First-principles data

formula	space group	theory	remark	mixing energy relative to Li2O and Rb2O in the Fm-3m structure [meV per atom]
ordered Rb1.75Li0.25O	P-43m	DFT (r2SCAN)	doubtful: the cell and its end members may not have kept one structure	159.5